DFT results

Nb(110) by r²SCAN+rVV10 -> d-band centre of top-layer Nb relative to the Fermi level 0.98 eV